Calculated properties

crystal, space group, system, theory, remark, result
CoAgAl₂, P4/mmm, -, DFT-LDA, -, density of states N(E) averaged over approximately EF ± 0.2 eV 0.436 states/eV per atom; average vF 4.786 10⁵ m/s; electron spin polarization in an energy window around EF -7.03 %; largest on-site spin moment 0.431 μ_B
ZrSnS₄, P3m1, "Ga_Sn, 1 in 4", PBE+D3(BJ), doubtful, total spin moment per cell 0.392 μ_B; largest on-site spin moment 0.031 μ_B
MnCoNi₆, P4/mmm, "neutral V_Mn, 32-atom cell", GGA-PBE, -, density of states N(E) averaged over approximately EF ± 0.4 eV 1.203 states/eV per atom; electron spin polarization in an energy window around EF -53.32 %; total spin moment per cell 33.11 μ_B; largest on-site spin moment 3.329 μ_B
W₂S₃Se, Pm, "2D sheet, 1 layer", DFT-LDA, doubtful, hole conductivity effective mass (directional harmonic mean) 2.359 m_0